DFT results

Formula, Symmetry, Method, Result
Pt4Cu2Ga, P1, r²SCAN, electron occupation of the 5d subshell per platinum atom 9.0; EF-referenced center of mass of the occupied Pt 5d partial DOS -3.45 eV; electron occupation of the 3d subshell per copper atom 9.7; EF-referenced center of mass of the occupied Cu 3d partial DOS -2.58 eV; electron occupation of the 4s subshell per gallium atom 1.2; EF-referenced center of mass of the occupied Ga 4s partial DOS -7.75 eV
La4Sn2O, P21/m, r²SCAN, electron occupation of the 5d subshell per lanthanum atom 1.9; EF-referenced center of mass of the occupied La 5d partial DOS -2.09 eV; electron occupation of the 4f subshell per lanthanum atom 0.2; EF-referenced center of mass of the occupied La 4f partial DOS -1.97 eV; electron occupation of the 5s subshell per tin atom 1.4; EF-referenced center of mass of the occupied Sn 5s partial DOS -6.96 eV
Sc₂Rh₄ZnAl, "P4/mmm, no. 123", r²SCAN, electron occupation of the 3p subshell per aluminum atom 2.2; EF-referenced center of mass of the occupied Al 3p partial DOS -3.32 eV
paraelectric SrBi₂Ta₂O₉, "I4/mmm, no. 139", r²SCAN, electron occupation of the 6s subshell per bismuth atom 1.8; DOS-weighted average of E − E_VBM over occupied Bi 6s states -8.76 eV; electron occupation of the 6p subshell per bismuth atom 1.3; DOS-weighted average of E − E_VBM over occupied Bi 6p states -3.67 eV; electron occupation of the 5d subshell per tantalum atom 2.3; DOS-weighted average of E − E_VBM over occupied Ta 5d states -3.88 eV